{"compound": "van der Waals heterostructure of monolayer MoSe2 on polar monolayer In2S3 (α-In2Se3 structure)", "system": "2×2 on √3×√3 cells, rotated by 30°, the polar layer strained to fit", "method": "r2SCAN+rVV10", "remark": "not checked against measurements", "magnitude of the electrostatic potential step across a lone α-In2Se3-type In2S3 layer on this lattice [V]": 1.664}